Calculated properties

Formula  System  Functional  Remark  Result
c-BN:Ge (F-43m) with Ge_N on 1.56% of N sites, 1.3×10²¹ cm⁻³  periodic array of neutral dopants, at the undoped r2SCAN lattice, site symmetry 3m, no spin-orbit coupling  TASK on r2SCAN geometries  not checked against measurements; another form is close in energy, and other methods may prefer it  shift of the valence band edge on doping (aligned at the host's cores) -0.174 eV; spectral weight kept by the valence band edge 84 %; share of the valence band edge on Ge 1.4 %; spin splitting of the valence band edge (minority minus majority) 0.024 eV; shift of the conduction band edge on doping (aligned at the host's cores) 0.009 eV; spectral weight kept by the conduction band edge 98 %
Mg-doped GaP (F-43m, 7.7×10²⁰ cm⁻³, 3.12% of Ga sites substituted)  periodic array of neutral dopants, at the undoped r2SCAN lattice, no spin-orbit coupling  DFT-r2SCAN  not checked against measurements  shift of the valence band edge on doping (aligned at the host's cores) 0.064 eV; spectral weight kept by the valence band edge 97 %; share of the valence band edge on Mg 0.5 %; shift of the conduction band edge on doping (aligned at the host's cores) 0.054 eV; spectral weight kept by the conduction band edge 97 %; share of the conduction band edge on Mg 0.2 %
InGaZnO4 (R3m) containing 1.4×10²¹ cm⁻³ of Te_In defects (11.1% of In sites)  crystal with Ga and Zn in separate layers, periodic array of neutral dopants, at the undoped r2SCAN lattice, site symmetry m, no spin-orbit coupling  DFT-r2SCAN  not checked against measurements; another form is close in energy, and other methods may prefer it  shift of the valence band edge on doping (aligned at the host's cores) 0.032 eV; spectral weight kept by the valence band edge 99 %; share of the valence band edge on Te 0.0 %; shift of the conduction band edge on doping (aligned at the host's cores) 0.349 eV; spectral weight kept by the conduction band edge 68 %; share of the conduction band edge on Te 8.9 %
In_Zn-doped MgZnO2 (Pmc21) at 12.5% site fraction, 2.6×10²¹ In/cm³  ordered alloy, periodic array of neutral dopants, at the undoped r2SCAN lattice, no spin-orbit coupling  TASK on r2SCAN geometries  not checked against measurements  shift of the valence band edge on doping (aligned at the host's cores) -0.106 eV; spectral weight kept by the valence band edge 94 %; share of the valence band edge on In 0.3 %; shift of the conduction band edge on doping (aligned at the host's cores) -0.588 eV; spectral weight kept by the conduction band edge 93 %; share of the conduction band edge on In 18 %
c-SrTiO3:Ce (Pm-3m) with Ce_Ti on 12.5% of Ti sites, 2.1×10²¹ cm⁻³  periodic array of neutral dopants, at the undoped r2SCAN lattice, no spin-orbit coupling  LAK on r2SCAN geometries  not checked against measurements; forms that distort the whole host were lower  shift of the valence band edge on doping (aligned at the host's cores) -0.099 eV; spectral weight kept by the valence band edge 98 %; share of the valence band edge on Ce 0.0 %; shift of the conduction band edge on doping (aligned at the host's cores) 0.069 eV; spectral weight kept by the conduction band edge 64 %; share of the conduction band edge on Ce 0.2 %
InN (P63mc) with C on 2.78% of the In sites (8.9×10²⁰ cm⁻³)  periodic array of neutral dopants, at the undoped r2SCAN lattice, site symmetry m, no spin-orbit coupling  HSE06 on r2SCAN geometries  not checked against measurements  shift of the valence band edge on doping (aligned at the host's cores) -0.043 eV; spectral weight kept by the valence band edge 73 %; share of the valence band edge on C 0.1 %; shift of the conduction band edge on doping (aligned at the host's cores) -0.103 eV; spectral weight kept by the conduction band edge 80 %; share of the conduction band edge on C 0.4 %
N-doped CdTe (F-43m, 2.3×10²⁰ cm⁻³, 1.56% of Te sites substituted)  periodic array of neutral dopants, at the undoped r2SCAN+rVV10 lattice, no spin-orbit coupling  TASK on r2SCAN geometries  not checked against measurements  shift of the valence band edge on doping (aligned at the host's cores) 0.004 eV; spectral weight kept by the valence band edge 97 %; share of the valence band edge on N 1.5 %; shift of the conduction band edge on doping (aligned at the host's cores) -0.148 eV; spectral weight kept by the conduction band edge 86 %; share of the conduction band edge on N 2.3 %
hexagonal ZnO (P63mc) with Pb substituting for 6.25% of the Zn atoms (2.6×10²¹ cm⁻³)  periodic array of neutral dopants, at the undoped r2SCAN lattice, no spin-orbit coupling  HSE06 on r2SCAN geometries  not checked against measurements  shift of the valence band edge on doping (aligned at the host's cores) 0.055 eV; spectral weight kept by the valence band edge 79 %; share of the valence band edge on Pb 0.1 %